| Compound | System | Functional | Remark | C_Q (e²qQ/h) of ¹⁷O [MHz] | Quadrupole asymmetry parameter η |
|---|---|---|---|---|---|
| amorphous-phase InGaZnO₄ | O atom (bonded to 1 In and 2 Ga at 1.82 to 2.18 Å), quenched sample no. 6, free of defects | r²SCAN | such values missed their lab check; a learned potential made the glass | 4.98 | 0.73 |